Calculations on a Ru atom (bonded to 6 C, and to 2 Ru and 2 Al of the surface) of intact adsorbed RuCp2 on bare RuAl(110) surface (coverage 1.00 per nm²) with r2SCAN ΔSCF on r2SCAN+rVV10 geometries (remark: its lab check passed, but had no case like this; partly dissociated, with a bond stretched by over 18%; its calibration, in a metal, may not carry over; at best metastable, as a reacted form is lower; less sure for a transition metal in a compound) yield a Ru 3d5/2 binding energy (referenced to the Fermi level, calibrated to one measured line) of 279.70 eV.

Calculations on a Ge DB (Ge_2Si back-bonded) near SiO₂/relaxed Si₀.₂₅Ge₀.₇₅(001) (0.5 Å into the Si0.25Ge0.75 from interface 2, total charge 0, reaction: Ge-H + HF → Ge-F + H2) with RPBE (remark: one path at one site in one model; not checked against measurements) yield an initial-state energy relative to the isolated neutral passivated site and gas-phase HF of 0.26 eV, an energy at the top of the reaction barrier, taking the isolated uncharged passivated site plus HF in vacuum as zero of 1.74 eV and a reaction energy referenced to isolated reactants, with the products fully separated of -0.17 eV.